Simulation summary

C6H8FNTe2 [P41]; r²SCAN+D3(BJ); calculated minimum direct band gap: 1.826 eV
CaSnS3 [Cmcm]; HSE12+SOC; calculated electronic band gap: 1.73 eV [expt.: CaSnS3 (orthorhombic, Pnma): band gap 1.72 eV (film)]
rock-salt ScP [Fm-3m]; DFT-LDA; calculated electronic band gap: 0.00 eV [expt.: band gap 1.1 eV]
LuAuSi [P-6m2], +2.25% axial strain along [0001] at fixed cross-section; vdW-DF-cx; calculated electronic band gap: 0.00 eV
LaFeSi [P4/nmm]; DFT (PBEsol); atomic volume: 19.2 Å^3/atom
W2TiSiC4 [P3m1]; SCAN; ΔE_f: 0.20 eV atom⁻¹
Ca2VO4 [I-42d], spins alternating (001) planes; r2SCAN meta-GGA; maximum site-projected spin moment: 0.894 μ_B; optical transition energy (median): 7.710 eV; energy relative to the solution obtained from ferromagnetic initial spins: -5.33 meV per V atom
ordered In0.75Ga0.25P0.25As0.75 [R3m], P = 4 GPa; r2SCAN meta-GGA; cell parameter a: 4.122 Å; unit-cell parameter c: 40.70 Å; mass per unit volume: 5.574 g/cc; avg. NN distance r_NN: 2.506 Å; ⟨d_NN⟩ (P site, 4-fold coordination): 2.479 Å
Hg2SnS2Te [I4/mmm], P = 3 GPa; HSE06 hybrid DFT; electronic DOS in a window of about ±0.2 eV centered on the Fermi energy: 0.210 states/eV per atom
Sr2Mn3Bi2O2 [I4/mmm], spins ferromagnetic; DFT (PBEsol); atomic volume: 18.5 Å^3/atom
YInTeSe [R3m]; mTASK; m_e*: 0.70 mₑ
V3N [P6322]; DFT (PBEsol); atomic volume: 11.2 Å^3/atom
Mn2FeCoNi2 [P3m1], [11-20], [1-100] shear strain component = +1.5%; SevenNet-l3i5 (machine-learned potential); total energy per atom referenced to zero strain: 0.846 meV atom⁻¹; shearing stress: 1.560 GPa
Hg3WN4 [I-42m]; r2SCAN meta-GGA; cell parameter a: 5.093 Å; unit-cell parameter c: 9.980 Å; mass per unit volume: 10.80 g/cc; avg. NN distance r_NN: 2.043 Å; shortest N–neighbor distance in the first coordination shell: 1.881 Å
Cd2Ga2Sn3 [P-1]; HSE06 hybrid DFT; atomic volume: 24.6 Å^3/atom
SnS2, 2D sheet, biaxial strain ε_∥ = -1.2%; DFT (PBEsol); calculated electronic band gap: 1.49 eV
La2SbS [Imma]; DFT (PBEsol); atomic volume: 29.1 Å^3/atom
Al6Se5S [P3m1], -3% isotropic strain within the (0001) plane; rev-vdW-DF2; m_e*: 0.48 mₑ
Pt2NiAgCo8 [P2/m], +2% uniaxial strain along [010], other dimensions held; HSE06 hybrid DFT; electronic DOS in a window of about ±0.4 eV centered on the Fermi energy: 0.272 states/eV per atom; spin polarization near the Fermi level: -38.03 %; maximum site-projected spin moment: 2.304 μ_B
C10H14O4Pt [P-1], (001) plane strained biaxially by -2.4%, remaining dimensions unchanged; DD-RSH-CAM; calculated electronic band gap: 5.44 eV
Sr2ZrPtO6 [I4/m]; HSE06 hybrid DFT; mass per unit volume: 7.122 g/cc; avg. NN distance r_NN: 2.128 Å; cell parameter a: 5.664 Å; unit-cell parameter c: 8.105 Å; ⟨d_NN⟩ (Zr site, 6-fold coordination): 2.061 Å
Li2CdSiTe4 [P1]; SevenNet-0 (machine-learned potential); B_0: 14 GPa
η-AuSn4 [Ccce], [010], [001] shear strain component = +3%; r2SCAN meta-GGA; electronic DOS in a window of about ±0.2 eV centered on the Fermi energy: 0.409 states/eV per atom; shearing stress: 0.302 GPa
La2PtGa10 [I4/mmm]; DFT (PBEsol); atomic volume: 19.1 Å^3/atom